crystal & system & theory & remark & layer 1 contribution to the CBM (layers counted from the bottom) [%] & layer 2 contribution to the CBM (layers counted from the bottom) [%] & layer 3 contribution to the CBM (layers counted from the bottom) [%] & layer 4 contribution to the CBM (layers counted from the bottom) [%] \\
\hline
AbA-BcB-CaC-AbA stacked 4-layer MoSe$_{2}$ & stacking listed bottom to top, anions in uppercase & HSE06 on r2SCAN+rVV10 geometries & not checked against measurements & 27 & 42 & 25 & 6 \\